Formula, Symmetry, System, Functional, Result
GaInSe₂, -, 2D form, r2SCAN, calculated band gap Eg 2.13 eV
Mg₄N, No. 221, -, PBE, average DOS within approximately ±0.2 eV of the Fermi level 0.368 states/eV per atom
Mo₂W₅, No. 139, "(001)-plane biaxial strain: +2.4%, cell clamped out of plane", EAM (force field), elastic strain energy 37.87 meV/atom; average in-plane stress (tensile positive) 15.14 GPa
HfSi2O6, C222, at 3 GPa, HSE06, calculated band gap Eg 6.71 eV